Simulation summary

Zr₃Si₂Ge [C2/c, No. 15] | LDA (remark: doubtful: it includes the strain energy of another functional's geometry) | mixing enthalpy with respect to Cmcm ZrSi and Cmcm ZrGe: 7.373 meV per atom
Y₆RuSb₂(10-10) surface [P-62m, No. 189], d_slab = 21.1 Å | r2SCAN+SOC | WF: 3.00 eV